{"compound": "anhydrous calcium sulfate (CaSO₄)", "space_group": "I4₁/a", "system": "Ag at the Ca position (AgCa), substitution level 1/8", "method": "DFT (PBEsol)", "total magnetization of the cell [μB]": 0.999, "largest local spin magnetic moment μ_spin [μB]": 0.324}
{"compound": "Cd₄MgSe₅", "space_group": "I-4", "system": "(100)-oriented surface, thickness t = 4.8 Å", "method": "DFT-LDA", "IP [eV]": 5.95}
{"compound": "β-potassium silyl", "system": "Ga at the Si position (GaSi), substitution level 1/8", "method": "r2SCAN meta-GGA", "total magnetization of the cell [μB]": 1, "largest local spin magnetic moment μ_spin [μB]": 0.044}
{"compound": "Fe9Se7S", "space_group": "F-43m", "method": "SevenNet-l3i5 (machine-learned potential)", "formation energy from the elements [eV atom⁻¹]": -0.18}
{"compound": "AlBaF₆Li", "space_group": "P312", "system": "(11-20)-oriented surface, thickness t = 7.7 Å", "method": "SCAN+rVV10", "IP [eV]": 8.05}
{"compound": "I", "space_group": "P2/c", "method": "DFT-LDA", "calculated largest E_g near the Fermi energy [eV]": 0.677, "calculated gap between the highest occupied and lowest unoccupied levels [eV]": 0.677, "experiment": "I (Cmce): band gap = 1.3 eV"}
{"compound": "Ge₄N₈SiSn", "space_group": "I-4", "system": "neutral Ge vacancy (VGe), periodic cell with 28 atoms", "method": "r2SCAN+D3(BJ)-ATM", "total magnetization of the cell [μB]": 4, "largest local spin magnetic moment μ_spin [μB]": 0.644}
{"compound": "IrSb", "space_group": "P63/mmc", "system": "Pt substituting for Ir, 1 in 24", "method": "r2SCAN+SOC", "remark": "doubtful: it includes the strain energy of another functional's geometry", "energy of substitution [eV]": -0.44}
{"compound": "NTi₃Zn₃", "space_group": "Fd-3m", "method": "WC", "density of states within about 0.4 eV of the Fermi energy [states/eV per atom]": 0.722}
{"compound": "Al₆NbNi₃Ta₂", "space_group": "Cm", "system": "neutral Al vacancy (VAl) (site 4 of 6), relative to the pure elements, supercell of 36 atoms", "method": "vdW-DF-cx", "remark": "doubtful: it includes the strain energy of another functional's geometry", "energy of formation [eV]": 2.70}
{"compound": "Pt9CuSn2", "space_group": "P4/mmm", "system": "neutral O interstitial, 24-atom cell", "method": "r2SCAN meta-GGA", "maximum change in position of a host atom [Å]": 0.323}
{"compound": "PtCu3", "space_group": "Pm-3m", "system": "Au substituting for Pt, 1 in 8", "method": "r2SCAN meta-GGA", "density of states within about 0.4 eV of the Fermi energy [states/eV per atom]": 0.378}
{"compound": "HfZrPtSe6", "space_group": "P3m1", "system": "P substituting for Se (site 6 of 6), 1 in 24", "method": "HSE06 hybrid DFT", "remark": "doubtful: it includes the strain energy of another functional's geometry", "energy of substitution [eV]": 1.15}
{"compound": "AuCZr₂", "space_group": "Cmcm", "system": "(001)-oriented surface, thickness t = 7.0 Å", "method": "HSE06 hybrid DFT", "calculated VBM–CBM gap [eV]": 0.00}
{"compound": "Ru₂Ta₃W", "space_group": "Imma", "method": "DFT (PBEsol)", "V/N [Å³/atom]": 15.8}
{"compound": "Rh₃Ta₄", "space_group": "P6/mmm", "system": "neutral O interstitial (Oᵢ), tantalum-rich, 28 atoms/cell", "method": "r2SCAN meta-GGA", "energy of formation [eV]": -2.77}
{"compound": "Mg2Y3Ag", "space_group": "P4/mmm", "method": "PET-MAD-S 1.6 (machine-learned potential)", "V/N [Å³/atom]": 26.3}
{"compound": "NiPt₃", "space_group": "Pmmm", "method": "HSE06 hybrid DFT", "remark": "doubtful: it includes the strain energy of another functional's geometry", "formation energy from the elements [eV atom⁻¹]": -0.19}
{"compound": "calcium metagermanate wollastonite", "system": "Au at the Ge position (AuGe) (site 2 of 3), substitution level 1/6", "method": "r2SCAN0", "remark": "doubtful", "calculated largest E_g near the Fermi energy [eV]": 3.523}
{"compound": "As₄MoV", "space_group": "Cm", "system": "(010)-oriented surface, thickness t = 8.2 Å", "method": "HSE06 hybrid DFT", "remark": "doubtful: it includes the strain energy of another functional's geometry", "specific surface energy [J/m²]": 1.53}
{"compound": "Co₆IrNi₅", "space_group": "Cmmm", "system": "neutral Co vacancy (VCo) (next to 4 Co, 1 Ir and 7 Ni), relative to the pure elements, supercell of 36 atoms", "method": "N12", "remark": "doubtful: it includes the strain energy of another functional's geometry", "energy of formation [eV]": 1.87}
{"compound": "Ge₃IrLa₂", "space_group": "P6/mmm", "system": "Ru at the Ir position (RuIr), substitution level 1/4", "method": "r2SCAN meta-GGA", "energy of substitution [eV]": 0.93}
{"compound": "BaCu₂Ge₂Y", "space_group": "P-3m1", "system": "neutral O interstitial (Oᵢ), periodic cell with 24 atoms", "method": "DFT (PBEsol)", "density of states within about 0.4 eV of the Fermi energy [states/eV per atom]": 0.357}
{"compound": "C₆Cr₃NbTa₂", "space_group": "P3m1", "system": "Cl at the C position (ClC) (site 5 of 6), substitution level 1/24", "method": "r2SCAN meta-GGA", "remark": "doubtful", "energy of substitution [eV]": 1.88}